Calculated properties

When cubic BAs (F4̄3m, #216) is calculated with PBE+D2, the CBM effective mass is 0.30 m0.
We ran LDA on CsAu (Pm3̄m, #221) (+2.4% isotropic strain within the (110) plane) (remark: doubtful) and found that its CBM effective mass is 0.22 m0.
We ran r2SCAN on Li₂PtCl₆ (Fm3̄m, #225) and found that its CBM effective mass is 0.57 m0.
We ran LDA on In4P3Sb (I-42m) (remark: doubtful: the gap is so narrow that the bands may be inverted) and found that its CBM effective mass is 0.02 m0.
We ran SCAN on antifluorite K₂Te (+2% axial strain in the [001] direction) and found that its CBM effective mass is 0.31 m0.
When zinc-blende GaP (F-43m) (-2.4% biaxial strain in the (001) plane) is calculated with revPBE, the CBM effective mass is 0.32 m0. In experiments on unstrained GaP (zincblende, F-43m), the electron mass is 0.35 m_e.
We ran PBEsol+D3(BJ) on NaN₃ (R3̄m, #166) (under 7.5 GPa) and found that its CBM effective mass is 1.31 m0.
We ran LDA on NaCl-type NaI (under 1.5 GPa) and found that its CBM effective mass is 0.24 m0.
When tetragonal CsAuCl3 perovskite (I4/mmm) is calculated with r2SCAN+D4, the CBM effective mass is 0.18 m0.
We ran PBE on ordered Mg₀.₅Zn₀.₅O (P4/mmm, #123) (+2.4% isotropic strain within the (001) plane) and found that its CBM effective mass is 0.23 m0.
We ran LDA on ordered Sc₀.₂₅Al₀.₅Ga₀.₂₅N (R3̄m, #166) and found that its CBM effective mass is 0.46 m0.
When ScInN2 (P3m1) is calculated with revTPSS, the CBM effective mass is 0.17 m0.
We ran LDA on cotunnite-type BaCl₂ and found that its CBM effective mass is 0.64 m0.
When Li₈SeO₃ (Pm3̄m, #221) is calculated with LAK, the CBM effective mass is 0.61 m0.
When TiSiC₂ (P3m1, #156) is calculated with TPSS (remark: doubtful), the CBM effective mass is 0.29 m0.
When zinc-blende ZnO (+1% isotropic strain within the (001) plane) is calculated with r2SCAN, the CBM effective mass is 0.18 m0. In the lab, unstrained ZnO (wurtzite, P63mc) shows an electron mass of 0.28 m_e (isotropic).
When cubic perovskite CsCaF₃ is calculated with PBEsol, the CBM effective mass is 0.44 m0.
We ran PBE on 3C-SiC (F4̄3m, #216) (+1% (001) biaxial strain, out-of-plane dimension fixed) (remark: doubtful: the result may have an error that comes from the set-up or the analysis) and found that its CBM effective mass is 0.30 m0. Measurements on unstrained SiC (zincblende, F-43m) find an electron mass of 0.31 m_e.
We ran PBEsol on ordered Ba₀.₂₅Sr₀.₇₅F₂ (Pm3̄m, #221) and found that its CBM effective mass is 0.51 m0.
We ran PBEsol+D3(BJ) on GaAl₂P₂As (P3m1, #156) (+3% isotropic strain within the (0001) plane) and found that its CBM effective mass is 0.14 m0.
When SrMg₂N₂ (P3̄m1, #164) (at the lattice parameters of CaMg₂N₂) is calculated with PBEsol, the CBM effective mass is 0.49 m0.
We ran r2SCAN on Al3PAs2 (P3m1) (+2% biaxial strain in the (10-10) plane) and found that its CBM effective mass is 0.34 m0.
When ZnTe (F-43m) is calculated with vdW-DF-C09, the CBM effective mass is 0.08 m0. Experimentally, it has an electron mass of 0.12 m_e (average weighted mass).
We ran mBJ on Na₂LiSb (P6₃mc, #186) and found that its CBM effective mass is 0.20 m0.
When AlN (+1% isotropic strain within the (101̄0) plane) is calculated with PBEsol, the CBM effective mass is 0.29 m0.
We ran LDA on KLaS₂ (R3̄m, #166) and found that its CBM effective mass is 0.66 m0.
When BN (P6̄m2, #187) is calculated with r2SCAN+rVV10, the CBM effective mass is 0.77 m0.
We ran PBEsol+D3 on GaAlN2 (P3m1) (-1% biaxial strain in the (11-20) plane) and found that its CBM effective mass is 0.24 m0.
When Cu2O (Pn-3m) (at 8 GPa) is calculated with PBEsol, the CBM effective mass is 0.97 m0. Measurements on Cu2O (cuprite, Pn-3m) at ambient pressure find an electron mass of 0.99 m_e (polaron mass, uncorrected).
We ran PBE on Ga₂BP₃ (P3m1, #156) and found that its CBM effective mass is 0.25 m0.
When CaO is calculated with PBE, the CBM effective mass is 0.59 m0. Measurements on CaO (phase not stated) find an electron mass of 0.68 m_e (700 to 800 K, polaron, Hall mobility).
We ran r2SCAN on ZrSiC₂ (P3m1, #156) (remark: doubtful) and found that its CBM effective mass is 0.26 m0.